First-principles data

We ran BLYP on Cl6HgRbTl in P312 and found that its ΔE_f is -1.1 eV per atom.
When B6TiV in Cm is calculated with DFT-PBEsol, the calculated energy gap is 0.0 eV.
We ran vdW-DF on CdFGeKO3 in P-6m2 (on the lattice of KSrGeO3F) (remark: doubtful) and found that its orientationally averaged effective hole mass (harmonic average) is 3.275 m0.
We ran rVV10 on C7H4F2Se in P21/m (remark: without LO-TO splitting) and found that its highest phonon wavenumber at q = 0 (without LO–TO splitting) is 3112 cm-1.
When Ag2AsCl6K in R-3 is calculated with DFT-PBEsol, the calculated energy gap is 2.8 eV.
We ran WC on t-O2Zr (+0.75% shear strain between [001] and [110]) (remark: doubtful) and found that its orientationally averaged effective hole mass (harmonic average) is 1.590 m0.
We ran r²SCAN+D3(BJ)-ATM+SOC on Mo4Ti3 in I4/mmm and found that its electronic DOS in a window of about ±0.2 eV centered on the Fermi energy is 0.997 states/eV per atom.
We ran BEEF-vdW on WCo3 in R-3m (on the lattice of NbCo3) and found that its electronic DOS in a window of about ±0.4 eV centered on the Fermi energy is 0.838 states/eV per atom, its spin polarization ratio near the Fermi energy is -11.90 % and its largest single-site spin moment (m_max) is 0.474 μ_B.